Calculated properties

We ran PET-OMat-S (machine-learned potential) on Ni₂WTi (P4/mmm, no. 123) and found that its enthalpy of formation is -0.13 eV/atom.

When NbSiC2 (P3m1) is calculated with PW91 (remark: doubtful: it includes the strain energy of another functional's geometry), the enthalpy of formation is 0.00 eV/atom.